Computed values

Compound & Space group & Case & Method & Theoretical E$_{g}$ [eV] & expt. \\
\hline
ZrTeS$_{4}$ & C2/m, no. 12 & - & GLLB-SC & 1.78 & - \\
WMo$_{4}$Se$_{10}$ & Cm, no. 8 & - & HSE06+D3(BJ) & 1.40 & Mo0.8W0.2Se2 (alloy, P63/mmc): smallest direct gap 1.55 eV (single crystal, 300 K, A exciton transition energy, exciton binding not added, piezoreflectance) \\
InAl$_{3}$SbAs$_{3}$ & Pmm2, no. 25 & - & SCAN & 1.09 & - \\
SnGeSe$_{2}$ & P2$_{1}$/c, no. 14 & two-dimensional crystal, layer count 1 & LDA & 1.14 & - \\